Relaxed structures from a DFT study of Hf on Si's site at the Frank partial of interstitial type in Si (Fd-3m)

They can include metastable forms and reference structures, such as a clean host or a free molecule. Learned potentials proposed many of the starting structures, and made any amorphous part.

The defect in the dipole's cell (HfSi623), relaxed in r2SCAN:
624
Lattice="20.0514 -20.3168 -0.0005 20.2121 20.3168 -0.0013 0 0 15.3992" pbc="T T T"
Si 25.356 -12.398 0.02
Si 18.654 -9.756 0.022
Si 14.128 -9.152 0.012
Si 20.903 -9.008 0.039
Si 14.14 -6.762 0.047
Si 30.069 4.157 0.009
Si 30.037 6.557 0.028
Si 25.573 6.784 0.045
Si 18.8 9.023 0.037
Si 25.587 9.179 0.006
Si 21.048 9.773 0.018
Si 14.336 12.397 0.013
Si 25.373 -10.056 0.055
Si 27.658 -9.53 0.097
Si 27.655 -7.149 0.108
Si 20.929 -6.656 0.078
Si 29.92 -6.575 0.113
Si 23.21 -5.97 0.094
Si 16.376 -5.892 0.069
Si 29.948 -4.182 0.128
Si 23.258 -3.59 0.132
Si 16.388 -3.513 0.118
Si 11.8 -2.809 0.123
Si 18.668 -2.735 0.125
Si 21.048 2.751 0.125
Si 27.948 2.851 0.136
Si 23.329 3.531 0.116
Si 16.457 3.604 0.137
Si 23.338 5.912 0.067
Si 16.499 5.979 0.097
Si 9.778 6.557 0.128
Si 18.778 6.671 0.077
Si 12.043 7.138 0.114
Si 12.04 9.52 0.094
Si 14.324 10.054 0.053
Si 25.551 -2.886 0.151
Si 18.719 -0.364 0.188
Si 20.998 0.379 0.186
Si 14.169 2.894 0.165
Si 9.757 4.161 0.175
Si 25.544 -0.452 0.263
Si 27.856 0.217 0.336
Si 14.176 0.474 0.279
Si 11.914 -0.294 0.427
Hf 30.371 1.579 1.214
Si 8.291 -1.336 1.473
Si 6.003 -1.136 1.598
Si 33.634 -0.971 1.613
Si 33.05 1.275 1.572
Si 35.743 -1.868 1.728
Si 5.937 1.125 1.655
Si 3.824 1.954 1.739
Si 37.766 1.973 1.734
Si 22.075 18.35 1.732
Si 19.928 19.162 1.749
Si 19.708 -19.146 1.753
Si 17.561 -16.001 1.842
Si 6.383 -4.766 1.842
Si 8.501 -3.631 1.843
Si 22.123 16.009 1.835
Si 24.115 -16.065 1.87
Si 19.754 -15.204 1.858
Si 26.441 -13.256 1.943
Si 13.13 -13.103 1.895
Si 19.755 -12.872 1.902
Si 15.307 -12.18 1.902
Si 21.99 -12.143 1.921
Si 15.296 -9.836 1.936
Si 10.815 -9.564 1.903
Si 10.859 -7.185 1.894
Si 33.323 -4.745 1.895
Si 35.594 -4.189 1.858
Si 6.36 4.736 1.898
Si 33.457 4.923 1.865
Si 28.843 7.218 1.924
Si 22.199 9.032 1.946
Si 28.894 9.6 1.902
Si 24.427 9.889 1.927
Si 17.702 12.16 1.915
Si 24.432 12.247 1.888
Si 19.936 12.889 1.896
Si 13.253 13.249 1.943
Si 26.615 13.225 1.871
Si 19.926 15.222 1.851
Si 28.742 -10.447 2.026
Si 22.017 -9.806 1.961
Si 24.294 -9.178 1.982
Si 17.521 -8.997 1.952
Si 31.002 -7.502 2.026
Si 24.322 -6.811 2.015
Si 17.531 -6.64 1.991
Si 26.606 -6.191 2.036
Si 12.982 -6.025 1.976
Si 19.793 -5.873 2.006
Si 12.97 -3.589 2.038
Si 19.824 -3.511 2.045
Si 15.232 -2.733 2.05
Si 24.479 2.749 2.05
Si 19.893 3.531 2.046
Si 26.74 3.608 2.041
Si 31.449 3.751 1.99
Si 19.922 5.895 2.005
Si 26.726 6.048 1.975
Si 13.111 6.205 2.043
Si 22.185 6.67 1.988
Si 15.391 6.825 2.018
Si 8.694 7.491 2.039
Si 15.412 9.188 1.981
Si 17.685 9.823 1.958
Si 10.957 10.437 2.023
Si 26.659 -3.774 2.066
Si 28.953 -3.149 2.088
Si 22.113 -2.785 2.06
Si 22.146 -0.409 2.114
Si 17.577 0.423 2.121
Si 17.603 2.799 2.064
Si 10.793 3.155 2.135
Si 13.073 3.799 2.08
Si 15.308 -0.338 2.176
Si 24.418 0.353 2.168
Si 28.922 -0.697 2.376
Si 10.873 0.718 2.428
Si 8.818 -0.065 3.335
Si 30.995 0.224 3.357
Si 34.465 1.917 3.407
Si 5.026 -1.927 3.545
Si 32.529 -1.57 3.562
Si 2.869 -1.159 3.646
Si 36.805 -1.12 3.642
Si 36.663 1.192 3.603
Si 7.139 1.595 3.575
Si 20.732 -18.344 3.678
Si 2.821 1.154 3.663
Si 18.893 18.368 3.667
Si 20.829 -16.002 3.777
Si 23.046 -15.265 3.798
Si 16.483 -15.233 3.783
Si 23.079 -12.951 3.842
Si 16.438 -12.907 3.822
Si 18.649 -12.098 3.833
Si 11.959 -10.209 3.835
Si 9.708 -6.534 3.81
Si 5.178 -4.216 3.758
Si 9.725 -4.144 3.792
Si 32.251 -3.86 3.812
Si 7.443 3.878 3.819
Si 30.003 4.21 3.803
Si 34.538 4.204 3.787
Si 29.994 6.593 3.841
Si 32.132 7.749 3.819
Si 27.745 10.253 3.828
Si 21.05 12.114 3.824
Si 27.786 12.618 3.802
Si 23.263 12.921 3.809
Si 16.609 12.976 3.83
Si 23.221 15.243 3.765
Si 16.625 15.296 3.776
Si 18.844 16.023 3.767
Si 25.359 -12.394 3.868
Si 25.377 -10.049 3.904
Si 18.656 -9.755 3.873
Si 27.661 -9.521 3.946
Si 14.125 -9.149 3.863
Si 20.905 -9.007 3.89
Si 14.139 -6.76 3.899
Si 20.932 -6.655 3.926
Si 23.212 -5.966 3.943
Si 16.375 -5.891 3.919
Si 23.336 5.913 3.918
Si 16.5 5.979 3.946
Si 18.779 6.671 3.927
Si 25.57 6.787 3.898
Si 18.8 9.023 3.886
Si 25.586 9.181 3.856
Si 12.04 9.52 3.945
Si 21.049 9.772 3.868
Si 14.325 10.051 3.905
Si 14.337 12.394 3.865
Si 27.66 -7.136 3.958
Si 29.923 -6.556 3.961
Si 29.945 -4.155 4.001
Si 23.261 -3.589 3.979
Si 16.388 -3.512 3.968
Si 25.552 -2.882 4.001
Si 11.8 -2.809 3.973
Si 18.668 -2.735 3.974
Si 18.721 -0.364 4.036
Si 21 0.379 4.032
Si 21.047 2.751 3.975
Si 27.936 2.837 3.958
Si 14.169 2.894 4.014
Si 23.326 3.533 3.968
Si 16.457 3.603 3.987
Si 9.757 4.16 4.025
Si 9.778 6.557 3.979
Si 12.043 7.138 3.965
Si 25.565 -0.46 4.108
Si 14.175 0.473 4.128
Si 27.844 0.309 4.23
Si 11.912 -0.294 4.277
Si 8.293 -1.335 5.323
Si 6.005 -1.137 5.447
Si 33.684 1.18 5.434
Si 31.393 1.381 5.404
Si 33.722 -1.086 5.496
Si 5.936 1.124 5.505
Si 37.731 1.979 5.543
Si 19.681 -19.142 5.58
Si 35.828 -1.932 5.575
Si 3.824 1.954 5.588
Si 22.065 18.353 5.576
Si 19.914 19.163 5.588
Si 24.115 -16.064 5.719
Si 17.568 -15.998 5.699
Si 19.761 -15.206 5.711
Si 13.091 -13.194 5.734
Si 15.273 -12.221 5.748
Si 10.857 -7.181 5.748
Si 6.384 -4.766 5.693
Si 33.332 -4.727 5.738
Si 35.623 -4.234 5.711
Si 8.501 -3.631 5.694
Si 31.203 3.678 5.722
Si 6.36 4.737 5.747
Si 33.322 4.8 5.701
Si 24.433 12.246 5.739
Si 19.937 12.888 5.743
Si 26.615 13.225 5.723
Si 19.926 15.221 5.696
Si 22.121 16.01 5.682
Si 26.442 -13.254 5.792
Si 19.757 -12.873 5.753
Si 21.991 -12.145 5.771
Si 15.28 -9.864 5.783
Si 22.015 -9.809 5.811
Si 10.812 -9.557 5.758
Si 24.29 -9.183 5.832
Si 17.509 -9.012 5.8
Si 17.526 -6.651 5.839
Si 12.98 -6.022 5.827
Si 26.733 6.051 5.825
Si 22.185 6.67 5.839
Si 28.845 7.234 5.771
Si 22.199 9.032 5.796
Si 15.413 9.187 5.831
Si 28.891 9.61 5.759
Si 17.686 9.825 5.805
Si 24.428 9.888 5.779
Si 17.702 12.163 5.758
Si 13.253 13.262 5.785
Si 28.743 -10.443 5.874
Si 31.003 -7.493 5.873
Si 24.314 -6.819 5.865
Si 26.594 -6.202 5.887
Si 19.789 -5.878 5.854
Si 26.633 -3.793 5.919
Si 12.969 -3.588 5.889
Si 19.823 -3.514 5.893
Si 22.113 -2.785 5.907
Si 15.231 -2.732 5.9
Si 24.489 2.749 5.894
Si 17.603 2.798 5.914
Si 19.892 3.53 5.896
Si 26.752 3.611 5.882
Si 13.073 3.797 5.93
Si 19.922 5.894 5.855
Si 13.111 6.203 5.892
Si 15.392 6.824 5.869
Si 8.695 7.494 5.887
Si 10.957 10.443 5.87
Si 28.909 -3.147 5.959
Si 22.146 -0.408 5.96
Si 15.308 -0.338 6.025
Si 17.577 0.423 5.968
Si 24.418 0.352 6.005
Si 10.793 3.154 5.985
Si 28.834 -0.705 6.25
Si 10.871 0.717 6.279
Si 8.814 -0.065 7.187
Si 30.857 0.074 7.22
Si 5.023 -1.927 7.391
Si 32.538 -1.581 7.42
Si 7.133 1.595 7.427
Si 34.643 1.949 7.402
Si 20.71 -18.345 7.517
Si 2.867 -1.158 7.489
Si 36.826 -1.137 7.505
Si 2.804 1.155 7.505
Si 36.793 1.177 7.498
Si 18.913 18.358 7.523
Si 20.83 -16.005 7.629
Si 23.047 -15.268 7.649
Si 16.47 -15.223 7.624
Si 5.177 -4.217 7.609
Si 9.725 -4.143 7.644
Si 34.515 4.238 7.619
Si 23.221 15.242 7.613
Si 16.64 15.277 7.638
Si 18.855 16.015 7.62
Si 23.078 -12.954 7.692
Si 16.435 -12.902 7.668
Si 25.357 -12.396 7.718
Si 18.647 -12.097 7.681
Si 11.96 -10.224 7.68
Si 18.653 -9.756 7.721
Si 14.121 -9.158 7.711
Si 20.901 -9.009 7.738
Si 14.137 -6.766 7.747
Si 9.707 -6.532 7.663
Si 32.251 -3.869 7.658
Si 7.442 3.878 7.669
Si 29.97 4.183 7.661
Si 29.995 6.57 7.68
Si 25.573 6.785 7.749
Si 32.129 7.729 7.661
Si 18.802 9.023 7.734
Si 25.586 9.18 7.709
Si 21.051 9.772 7.718
Si 27.744 10.255 7.685
Si 21.051 12.113 7.672
Si 14.337 12.399 7.711
Si 27.785 12.619 7.657
Si 23.264 12.92 7.659
Si 16.614 12.962 7.684
Si 25.375 -10.053 7.754
Si 27.659 -9.525 7.795
Si 27.657 -7.143 7.807
Si 20.926 -6.659 7.776
Si 29.921 -6.561 7.812
Si 23.205 -5.972 7.793
Si 16.373 -5.895 7.768
Si 29.94 -4.163 7.847
Si 23.249 -3.596 7.83
Si 16.387 -3.515 7.816
Si 11.799 -2.808 7.824
Si 18.666 -2.737 7.822
Si 21.048 2.751 7.824
Si 27.909 2.824 7.82
Si 23.33 3.53 7.814
Si 16.459 3.602 7.837
Si 23.338 5.912 7.768
Si 16.501 5.977 7.796
Si 9.777 6.556 7.827
Si 18.78 6.671 7.776
Si 12.043 7.137 7.812
Si 12.041 9.518 7.79
Si 14.324 10.055 7.751
Si 25.534 -2.888 7.852
Si 18.718 -0.364 7.884
Si 20.996 0.378 7.878
Si 14.17 2.893 7.865
Si 9.756 4.16 7.874
Si 25.526 -0.465 7.964
Si 14.176 0.473 7.978
Si 11.912 -0.294 8.128
Si 27.784 0.301 8.096
Si 8.285 -1.336 9.173
Si 31.374 1.354 9.186
Si 5.996 -1.136 9.297
Si 33.661 1.153 9.304
Si 35.835 -1.941 9.434
Si 33.724 -1.11 9.356
Si 5.921 1.125 9.354
Si 3.804 1.951 9.438
Si 37.786 1.982 9.443
Si 22.08 18.35 9.426
Si 19.934 19.161 9.441
Si 19.722 -19.145 9.456
Si 17.559 -15.993 9.542
Si 6.381 -4.767 9.547
Si 8.498 -3.63 9.545
Si 19.933 15.216 9.549
Si 22.127 16.009 9.533
Si 24.114 -16.069 9.57
Si 19.754 -15.205 9.557
Si 26.44 -13.258 9.642
Si 13.087 -13.203 9.581
Si 19.754 -12.874 9.601
Si 15.268 -12.227 9.596
Si 21.988 -12.148 9.62
Si 15.276 -9.87 9.632
Si 10.814 -9.57 9.604
Si 17.504 -9.017 9.649
Si 10.858 -7.19 9.596
Si 33.329 -4.732 9.588
Si 35.622 -4.243 9.561
Si 31.199 3.65 9.555
Si 6.359 4.734 9.597
Si 33.313 4.788 9.554
Si 28.85 7.21 9.618
Si 22.2 9.032 9.648
Si 28.894 9.591 9.608
Si 24.43 9.887 9.632
Si 17.706 12.154 9.611
Si 24.432 12.246 9.591
Si 19.94 12.885 9.594
Si 26.615 13.222 9.579
Si 13.253 13.256 9.634
Si 28.741 -10.448 9.723
Si 22.011 -9.813 9.66
Si 24.286 -9.188 9.681
Si 31.004 -7.508 9.718
Si 24.308 -6.825 9.714
Si 17.521 -6.655 9.689
Si 26.587 -6.211 9.735
Si 12.981 -6.027 9.676
Si 19.783 -5.883 9.704
Si 12.97 -3.591 9.738
Si 19.815 -3.519 9.744
Si 15.232 -2.734 9.749
Si 24.479 2.743 9.749
Si 19.897 3.531 9.747
Si 26.74 3.602 9.737
Si 19.925 5.896 9.706
Si 26.731 6.042 9.679
Si 13.11 6.204 9.742
Si 22.189 6.669 9.691
Si 15.392 6.822 9.715
Si 8.693 7.489 9.737
Si 15.414 9.184 9.676
Si 17.688 9.819 9.656
Si 10.957 10.432 9.717
Si 26.623 -3.805 9.764
Si 28.901 -3.167 9.803
Si 22.101 -2.791 9.757
Si 22.124 -0.413 9.812
Si 17.579 0.423 9.819
Si 17.606 2.799 9.765
Si 10.792 3.154 9.834
Si 13.072 3.798 9.78
Si 15.309 -0.339 9.874
Si 24.387 0.345 9.858
Si 28.821 -0.729 10.078
Si 10.871 0.717 10.128
Si 8.813 -0.063 11.033
Si 30.846 0.079 11.032
Si 5.02 -1.924 11.246
Si 32.525 -1.585 11.274
Si 2.863 -1.158 11.349
Si 36.848 -1.14 11.35
Si 7.132 1.596 11.27
Si 34.605 1.931 11.274
Si 20.716 -18.346 11.398
Si 2.809 1.155 11.372
Si 36.768 1.173 11.357
Si 18.93 18.356 11.371
Si 20.827 -16.005 11.477
Si 23.044 -15.269 11.497
Si 16.466 -15.228 11.474
Si 23.075 -12.956 11.542
Si 16.431 -12.907 11.516
Si 18.643 -12.101 11.53
Si 11.961 -10.23 11.529
Si 9.708 -6.536 11.51
Si 5.175 -4.213 11.46
Si 9.725 -4.145 11.491
Si 32.245 -3.876 11.508
Si 7.441 3.878 11.519
Si 29.986 4.145 11.514
Si 34.512 4.226 11.469
Si 30.009 6.541 11.528
Si 32.132 7.721 11.511
Si 27.754 10.237 11.54
Si 21.049 12.114 11.525
Si 27.791 12.607 11.509
Si 23.262 12.922 11.51
Si 16.616 12.958 11.533
Si 23.219 15.244 11.467
Si 16.643 15.272 11.487
Si 18.857 16.014 11.468
Si 25.355 -12.401 11.568
Si 25.37 -10.058 11.603
Si 18.65 -9.76 11.57
Si 27.655 -9.532 11.644
Si 14.121 -9.161 11.561
Si 20.897 -9.014 11.588
Si 14.138 -6.768 11.597
Si 20.921 -6.664 11.625
Si 23.199 -5.98 11.642
Si 16.373 -5.896 11.619
Si 23.343 5.912 11.622
Si 16.5 5.979 11.646
Si 18.779 6.672 11.627
Si 25.581 6.782 11.603
Si 18.8 9.024 11.587
Si 25.59 9.177 11.562
Si 12.04 9.517 11.642
Si 21.049 9.772 11.568
Si 14.326 10.045 11.597
Si 14.341 12.385 11.553
Si 27.651 -7.153 11.655
Si 29.92 -6.586 11.654
Si 29.936 -4.2 11.679
Si 23.239 -3.604 11.677
Si 16.387 -3.516 11.668
Si 25.523 -2.907 11.699
Si 11.8 -2.809 11.672
Si 18.666 -2.737 11.675
Si 18.717 -0.365 11.738
Si 20.994 0.378 11.735
Si 21.052 2.751 11.678
Si 27.919 2.796 11.659
Si 14.169 2.894 11.714
Si 23.335 3.531 11.671
Si 16.458 3.603 11.686
Si 9.755 4.159 11.724
Si 9.777 6.555 11.677
Si 12.042 7.136 11.663
Si 25.506 -0.483 11.802
Si 14.176 0.474 11.827
Si 27.757 0.265 11.914
Si 11.913 -0.294 11.976
Si 8.29 -1.335 13.021
Si 6.002 -1.135 13.147
Si 31.33 1.285 13.065
Si 33.756 -1.12 13.184
Si 5.937 1.126 13.205
Si 33.632 1.147 13.192
Si 19.68 -19.144 13.319
Si 35.861 -1.945 13.272
Si 3.824 1.953 13.291
Si 37.729 1.976 13.32
Si 22.068 18.354 13.285
Si 19.918 19.161 13.305
Si 24.113 -16.065 13.42
Si 17.559 -15.998 13.39
Si 19.753 -15.209 13.406
Si 13.088 -13.212 13.431
Si 15.268 -12.229 13.447
Si 10.859 -7.188 13.444
Si 6.383 -4.764 13.393
Si 33.34 -4.76 13.418
Si 35.627 -4.244 13.405
Si 8.5 -3.63 13.392
Si 31.214 3.607 13.418
Si 6.358 4.735 13.447
Si 33.32 4.775 13.409
Si 24.431 12.247 13.439
Si 19.936 12.888 13.446
Si 26.614 13.226 13.422
Si 19.927 15.219 13.403
Si 22.121 16.011 13.386
Si 26.44 -13.256 13.492
Si 19.75 -12.879 13.451
Si 21.984 -12.154 13.47
Si 15.278 -9.871 13.482
Si 22.005 -9.82 13.51
Si 10.816 -9.568 13.451
Si 24.278 -9.201 13.531
Si 17.506 -9.016 13.5
Si 17.524 -6.654 13.539
Si 12.981 -6.026 13.525
Si 26.745 6.037 13.533
Si 22.185 6.67 13.539
Si 28.88 7.176 13.481
Si 22.198 9.033 13.497
Si 15.412 9.188 13.53
Si 28.908 9.571 13.466
Si 17.685 9.825 13.51
Si 24.427 9.889 13.478
Si 17.701 12.163 13.469
Si 13.258 13.237 13.474
Si 28.741 -10.447 13.573
Si 31.005 -7.505 13.571
Si 24.294 -6.842 13.563
Si 26.568 -6.239 13.585
Si 19.786 -5.881 13.555
Si 26.594 -3.846 13.611
Si 12.969 -3.59 13.587
Si 19.82 -3.517 13.596
Si 28.864 -3.251 13.621
Si 22.109 -2.788 13.61
Si 15.231 -2.733 13.599
Si 24.498 2.745 13.605
Si 17.603 2.799 13.614
Si 19.892 3.531 13.596
Si 26.773 3.598 13.574
Si 13.073 3.798 13.63
Si 19.922 5.895 13.555
Si 13.111 6.205 13.592
Si 15.391 6.825 13.567
Si 8.693 7.49 13.587
Si 10.957 10.435 13.57
Si 22.136 -0.411 13.666
Si 15.307 -0.338 13.725
Si 17.576 0.423 13.671
Si 24.406 0.35 13.71
Si 10.793 3.154 13.684
Si 28.788 -0.848 13.828
Si 10.874 0.717 13.977
Si 30.81 -0.204 14.779
Si 8.818 -0.066 14.884
Si 5.025 -1.925 15.094
Si 32.579 -1.682 15.077
Si 7.141 1.596 15.124
Si 20.727 -18.345 15.234
Si 2.869 -1.158 15.197
Si 36.815 -1.133 15.217
Si 2.818 1.154 15.214
Si 36.682 1.177 15.234
Si 34.483 1.896 15.217
Si 18.903 18.363 15.235
Si 20.827 -16.004 15.328
Si 23.044 -15.267 15.348
Si 16.474 -15.231 15.32
Si 5.177 -4.214 15.308
Si 9.725 -4.145 15.34
Si 32.266 -3.94 15.342
Si 34.529 4.207 15.313
Si 27.787 12.615 15.35
Si 23.22 15.244 15.315
Si 18.847 16.02 15.323
Si 23.076 -12.954 15.392
Si 16.433 -12.906 15.366
Si 18.646 -12.098 15.38
Si 11.964 -10.213 15.377
Si 9.709 -6.535 15.358
Si 7.443 3.879 15.369
Si 32.153 7.742 15.365
Si 27.747 10.249 15.375
Si 21.049 12.115 15.375
Si 23.262 12.922 15.359
Si 16.609 12.974 15.392
Si 16.627 15.293 15.351
